DFT results

r2SCAN gives cubic intermetallic SrPt4Sn12 (Im-3) a wavelength (dip in reflectance) of 630 nm and a reflectance (dip in reflectance) of 48 %. r2SCAN predicts that monoclinic intermetallic Sc8RhCu2 (C2/m) has a resistivity times mean free path along worst axis of 67.6 ×10⁻¹⁶ Ω m².